{"formula": "Sc5NiAg4", "sg": "P4/mmm", "xc": "r2SCAN", "minimum scandium–nickel bond distance d_min [Å]": 2.78, "minimum scandium–silver bond distance d_min [Å]": 2.94}
{"formula": "C3H2K2O5", "sg": "P21/c", "xc": "r²SCAN+rVV10", "minimum hydrogen–oxygen bond distance d_min [Å]": 0.98, "minimum hydrogen–carbon bond distance d_min [Å]": 1.10, "minimum carbon–oxygen bond distance d_min [Å]": 1.25, "minimum potassium–oxygen bond distance d_min [Å]": 2.64}
{"formula": "Ta2Co3Ru", "sg": "P63/mmc", "xc": "r2SCAN", "NN Co–Co separation [Å]": 2.32, "minimum cobalt–ruthenium bond distance d_min [Å]": 2.47, "minimum tantalum–cobalt bond distance d_min [Å]": 2.79}
{"formula": "Zn3Ti2O7", "sg": "Cmc21", "xc": "r2SCAN", "minimum titanium–oxygen bond distance d_min [Å]": 1.88, "minimum zinc–oxygen bond distance d_min [Å]": 1.97}
{"formula": "hilgardite-3A (Ca2B5O9Cl·H2O)", "sg": "P1", "xc": "r2SCAN", "minimum hydrogen–oxygen bond distance d_min [Å]": 0.96, "minimum boron–oxygen bond distance d_min [Å]": 1.35, "minimum hydrogen–chlorine bond distance d_min [Å]": 2.25, "minimum calcium–oxygen bond distance d_min [Å]": 2.36}
{"formula": "Cs3Cd2F7", "sg": "I4/mmm", "xc": "r2SCAN", "minimum cadmium–fluorine bond distance d_min [Å]": 2.21, "minimum cesium–fluorine bond distance d_min [Å]": 2.98}
{"formula": "Pb2MnPuO6", "sg": "C2/m", "xc": "r²SCAN+U", "minimum plutonium–oxygen bond distance d_min [Å]": 1.90, "minimum manganese–oxygen bond distance d_min [Å]": 1.94, "minimum lead–oxygen bond distance d_min [Å]": 2.44}
{"formula": "RhPt2", "sg": "I4/mmm", "xc": "r2SCAN", "minimum rhodium–platinum bond distance d_min [Å]": 2.74}
{"formula": "BaPdSc2Se4", "sg": "Cmcm", "xc": "r2SCAN", "minimum palladium–selenium bond distance d_min [Å]": 2.50, "minimum scandium–selenium bond distance d_min [Å]": 2.69, "minimum barium–selenium bond distance d_min [Å]": 3.10}
{"formula": "Ti6MnRh5", "sg": "Cmmm", "xc": "r2SCAN", "minimum titanium–manganese bond distance d_min [Å]": 2.61, "minimum titanium–rhodium bond distance d_min [Å]": 2.63}
{"formula": "SrLa2Cu6", "sg": "P6/mmm", "xc": "r2SCAN", "NN Cu–Cu separation [Å]": 2.44, "minimum lanthanum–copper bond distance d_min [Å]": 3.17, "minimum strontium–copper bond distance d_min [Å]": 3.18}
{"formula": "Rh6GeB3", "sg": "P21/m", "xc": "r2SCAN", "minimum rhodium–boron bond distance d_min [Å]": 2.09, "minimum rhodium–germanium bond distance d_min [Å]": 2.44}
{"formula": "Ba2Ge2Si", "sg": "C2/m", "xc": "r2SCAN", "minimum germanium–silicon bond distance d_min [Å]": 2.35, "NN Ge–Ge separation [Å]": 2.54, "minimum barium–germanium bond distance d_min [Å]": 3.37}
{"formula": "Hf3Rh2Au3", "sg": "P-62m", "xc": "r2SCAN", "minimum hafnium–rhodium bond distance d_min [Å]": 2.70, "minimum rhodium–gold bond distance d_min [Å]": 2.85}
{"formula": "TaNbInC", "sg": "P-6m2", "xc": "r2SCAN", "minimum tantalum–carbon bond distance d_min [Å]": 2.18, "minimum niobium–carbon bond distance d_min [Å]": 2.20, "minimum tantalum–indium bond distance d_min [Å]": 3.02, "minimum niobium–indium bond distance d_min [Å]": 3.04}
{"formula": "Mg3Pd2Ga7", "sg": "R-3m", "xc": "r2SCAN", "minimum palladium–gallium bond distance d_min [Å]": 2.57, "NN Ga–Ga separation [Å]": 2.60, "minimum magnesium–gallium bond distance d_min [Å]": 3.08, "minimum magnesium–palladium bond distance d_min [Å]": 3.08}